DFT results

Crystal & System & Functional & Remark & Adsorption energy (negative if bound) [eV] \\
\hline
W(NtBu)2(NMe2)2 adsorbed on amorphous SiO2 with 4.1 Si-CH3 per nm² & coverage 0.34 per nm², intact & r²SCAN+rVV10 & not checked against measurements; one small patch, and a learned potential made the glass & -0.86 \\